Calculated properties

* tetragonal Ga₃SbS₄ (space group I4/mmm, tetragonal), (100) facet, 8.1 Å thin film: MACE-MPA-0 (machine-learned potential) surface energy σ 0.0 J m⁻²
* rhombohedral NiPt (space group R3̄m, rhombohedral), (112̄0) facet, 5.4 Å thin film: revPBE total magnetic moment per atom 0.6 μ_B/atom
* TaGa3 (space group I4/mmm), Ge substituting for Ga (site 1 of 2), 1 in 27: GGA-PBEsol substitutional energy 0.8 eV
* cubic BAs, (110) facet, 10.1 Å thin film: HSE06@PBE computed energy band gap 1.1 eV [measured: BAs (cubic, F-43m): band gap 2.1 eV (single crystal, (110) face, approximate, interior of cleaved surface, p-type, possible tip-induced band bending, scanning tunnelling spectroscopy)]